DFT results

Rb2SnF6 [No. 164], (10-10) surface plane, 16.1 Å slab
functional: HSE06@PBE
ionization potential: 9.27 eV

HfSn3Se8 [No. 10], nanosheet, number of layers: 2
functional: PBE
ionization potential: 5.66 eV

CdCl2 [No. 166], nanosheet, number of layers: 5
functional: HSE06@PBE
ionization potential: 8.87 eV

Sb2SeSTe [P2/m], sheet, 3 layers
functional: HSE06@PBE
ionization potential: 5.47 eV

Si2N2O [No. 36], (010) surface plane, 5.5 Å slab
functional: PBE
ionization potential: 6.36 eV

Sc2InN3, (001) film, about 10 Å thick ({110} on the underlying cubic axes), with Al for the outermost Sc
functional: PBEsol
ionization potential: 4.89 eV

beta-Si3N4, (0001) surface plane, 7.3 Å slab
functional: HSE06@PBE
ionization potential: 6.68 eV

Ga3AlN2P2 [No. 8], (010) surface plane, 5.3 Å slab
functional: PBEsol
ionization potential: 5.40 eV

α-quartz SiO2, (0001) surface plane, 5.4 Å slab
functional: LDA
ionization potential: 8.54 eV
expt.: SiO2 (amorphous): ionisation energy = 9.4 eV

GaAlO3 [R-3], (0001) surface, 13.4 Å film
functional: PBE+D4
ionization potential: 6.72 eV

Ga4TeSeS2, sheet
functional: MS2
remark: doubtful
ionization potential: 5.59 eV

SnPt2S6, nanosheet
functional: r²SCAN
ionization potential: 6.44 eV

GaAl2Sb3 [No. 156], (11-20) surface plane, 8.7 Å slab
functional: LDA
ionization potential: 4.98 eV

TiO2(B), (100) surface plane, 11.6 Å slab
functional: LAK
remark: doubtful: the cell's symmetry or starting geometry may have kept it from a lower structure
ionization potential: 6.40 eV
expt.: TiO2 (anatase, I41/amd): ionisation energy = 7.3 eV (valence band maximum relative to vacuum)

rhombohedral LaGaO3 [R-3c], (11-20) surface, 5.6 Å film
functional: PBE
ionization potential: 5.80 eV

CdHgTe2 [No. 156], (11-20) surface plane, 6.9 Å slab
functional: AM05
ionization potential: 5.19 eV

Ta2O5 [No. 65], (010) surface plane, 6.5 Å slab
functional: PW91
ionization potential: 5.65 eV

HfSSe [No. 156], nanosheet, number of layers: 2
functional: LDA
remark: doubtful
ionization potential: 5.85 eV

zinc-blende GaSb [F-43m], (110) surface, 13.2 Å film
functional: PBE+D3(BJ)
ionization potential: 4.48 eV
expt.: ionisation energy = 4.76 eV (single crystal, (110) face, photoelectric threshold)

MgBe3O4 [No. 8], (010) surface plane, 7.1 Å slab
functional: PBEsol+D3(BJ)
ionization potential: 5.91 eV

Li2Te, slab cut parallel to the (111) plane, around 11 Å in thickness
functional: PBE
ionization potential: 4.57 eV

WSSe [R3m], sheet, 1 layer
functional: LDA
remark: doubtful
ionization potential: 5.25 eV

GeSiO4 [No. 18], (010) surface plane, 7.0 Å slab
functional: PBE
ionization potential: 7.18 eV

BN, Sn on the B site in a sheet, +1.6% in-plane biaxial strain, 1 in 16 substituted
functional: PBEsol+D3(BJ)
remark: doubtful
ionization potential: 5.34 eV